Mo-Ag compound MoAg (Cmmm, No. 65), -2.4% isotropic strain within the (100) plane by r²SCAN => maximum first-shell bond length around molybdenum 3.038 Å, out-of-plane strain ε_⊥ for the (100) orientation 4.150 %
Mo3CrN4 (molybdenum chromium nitride) (P2/m, No. 10), +2% isotropic strain within the (001) plane by GGA-PBEsol (remark: doubtful) => maximum first-shell bond length around molybdenum 2.201 Å, out-of-plane strain ε_⊥ for the (001) orientation -1.057 %